With r2SCAN meta-GGA, we obtain for LaPdAuZn (R3m, #160) (in the LaPdCuZn lattice) a density of states within about 0.2 eV of the Fermi level of 0.463 states/eV per atom and a mean Fermi velocity of 5.963 10⁵ m/s.

With DFT (PBEsol), we obtain for In₄SnS₃ (I4/mmm, #139) a density of states within about 0.2 eV of the Fermi level of 0.257 states/eV per atom, a shear modulus (Hill average) of 28.07 GPa, a Young's modulus (Hill average) of 73.38 GPa, an elastic constant C11 of 113.4 GPa, an elastic constant C12 of 35.49 GPa and an elastic constant C13 of 34.78 GPa.

Calculations on AuCu₃Zn₄ (P4/mmm, #123) with LDA (VWN) yield a density of states within about 0.2 eV of the Fermi level of 0.253 states/eV per atom.

Calculations on TaWPt₆ (P-6m2, #187) with vdW-DF yield a density of states within about 0.2 eV of the Fermi level of 0.467 states/eV per atom.

With vdW-DF3-opt1, we obtain for Au₂In (Cmcm, #63) (in the Li₂In lattice) a density of states within about 0.2 eV of the Fermi level of 0.272 states/eV per atom.

Calculations on ZrPtGe (P6₃mc, #186) with SCAN yield a density of states within about 0.2 eV of the Fermi level of 0.240 states/eV per atom.

With vdW-DF-C09, we obtain for TiVMo₂O₆ (R3, #146) ((0001) plane strained biaxially by +1.2%) (remark: doubtful) a density of states within about 0.2 eV of the Fermi level of 0.456 states/eV per atom, a spin polarisation near the Fermi level of -66.53 % and a largest spin moment on one atom of 1.497 μB.

Calculations on Sc₃TiAu₄ (P4/mmm, #123) with HSE06 hybrid DFT yield a density of states within about 0.2 eV of the Fermi level of 0.493 states/eV per atom, a spin polarisation near the Fermi level of -4.53 % and a largest spin moment on one atom of 1.248 μB.

Calculations on Ga₂At₃ (I4₁/amd, #141) ((110) plane strained biaxially by +1.5%) with r2SCAN meta-GGA (remark: doubtful) yield a density of states within about 0.2 eV of the Fermi level of 0.133 states/eV per atom.

With r2SCAN-L, we obtain for MgAgSe₂O₆ (C2/m, #12) (uniaxial [100] strain of +1.2%) a density of states within about 0.2 eV of the Fermi level of 0.259 states/eV per atom, an energy relative to the unstrained cell of -0.003 meV/atom and a uniaxial stress, positive in tension of 0.360 GPa.

With DFT (PBEsol), we obtain for Mo₂CuAl (P4/mmm, #123) a density of states within about 0.2 eV of the Fermi level of 0.492 states/eV per atom, a mean Fermi velocity of 5.528 10⁵ m/s, a Drude plasma energy (mean over directions) of 6.068 eV, a Drude plasma energy (in the basal plane) of 6.624 eV, a Drude plasma energy (along c) of 4.766 eV and a resistivity times mean free path, ρλ (mean over directions) of 9.185 10⁻¹⁶ Ω m².

Calculations on YRuCu (Imma, #74) ((001) plane strained biaxially by +1%) with DFT (PBEsol) yield a density of states within about 0.2 eV of the Fermi level of 0.662 states/eV per atom, an energy relative to the unstrained cell of 2.010 meV/atom and a mean in-plane stress, positive in tension of 1.846 GPa.